La on Hf's site next to Nb on Hf's site in monoclinic HfO2 (space group P21/c) (charge -1, spin 1/2, about C1 symmetry, nucleus: Hf with 7 O at 2.05 to 2.23 Å, 3.38 Å from the atom with the most spin) was studied in HSE06 (remark: hardly checked against measurements for such a metal; the isotropic part lacks core polarization), where its ¹⁷⁷Hf isotropic hyperfine parameter a_iso equals 17.3 MHz and its ¹⁷⁷Hf dipolar HFC A_dip (A∥ = A_iso + 2A_dip) equals 0.39 MHz.
A substitutional silicon impurity at the hafnium site paired with a substitutional silicon impurity at the hafnium site in ordered Hf₀.₅Zr₀.₅O₂ (space group No. 7) (polar orthorhombic phase, Hf and Zr in alternate (001) planes, charge -1, spin 1/2, about C1 symmetry, nucleus: Hf with 7 O at 2.10 to 2.24 Å, 3.68 Å from the atom with the most spin) was studied in DD-PBE0 on HSE06 geometries (remark: hardly checked against measurements for such a metal; this charge is never the stable one; the isotropic part lacks core polarization), where its ¹⁷⁷Hf isotropic hyperfine parameter a_iso equals 13.8 MHz and its ¹⁷⁷Hf dipolar HFC A_dip (A∥ = A_iso + 2A_dip) equals -0.34 MHz.
A substitutional lanthanum impurity at the hafnium site paired with an oxygen vacancy in zircon-type HfSiO₄ (charge 0, spin 1/2, about Cs symmetry, nucleus: Hf with 7 O at 2.04 to 2.25 Å, 3.16 Å from the atom with the most spin) was studied in HSE06 (remark: this charge is never the stable one; the isotropic part lacks core polarization), where its ¹⁷⁷Hf isotropic hyperfine parameter a_iso equals -4.89 MHz and its ¹⁷⁷Hf dipolar HFC A_dip (A∥ = A_iso + 2A_dip) equals 2.01 MHz.